Calculated properties

According to DD-RSH-CAM, Cs$_2$CaI$_4$ (I4/mmm) has a theoretical band gap of 6.25 eV. According to ωB97X, WMoO$_6$ (R3m) (uniaxial [0001] strain of +2%) has a theoretical band gap of 8.81 eV. At the evGW0@PBEsol level, PtGeS (Pca21) shows a theoretical band gap of 1.46 eV. At the r²SCAN+rVV10 level, Nb$_{10}$MnRe (I4/mmm) shows a theoretical band gap of 0.00 eV. According to HSE12s, Pt$_6$CdAg$_3$ (Pm) (+1.5% isotropic strain within the (010) plane) has a theoretical band gap of 0.00 eV. According to HSEsol, NaCaAt$_3$ (P6$_3$/mmc) (under 1 GPa pressure) has a theoretical band gap of 2.33 eV. At the r²SCAN0 level, Rb2HfCl4Br2 (I4/mmm) shows a theoretical band gap of 5.91 eV. At the r²SCAN+D4 level, Zn3SSe2 (Cc) shows a theoretical band gap of 2.10 eV.